HSE06+D3 gives Ga3Se2Te in C2/m a lattice constant a of 17.27 Å, a lattice constant b of 3.879 Å, a lattice constant c of 10.16 Å, a density of 5.030 g/cm³, a mean distance to the nearest neighbour of 2.481 Å and a β of the conventional cell of 106.2 °.
DFT (PBEsol) predicts that Li7Nb12O24 in P-1 has a density of states within about 0.4 eV of the Fermi level of 0.418 states/eV per atom, a shear modulus (Hill average) of 66.55 GPa, a Young's modulus (Hill average) of 168.4 GPa, a Poisson's ratio (Hill average) of 0.265, a longitudinal speed of sound in a polycrystal of 6.127 km/s and a transverse speed of sound in a polycrystal of 3.464 km/s.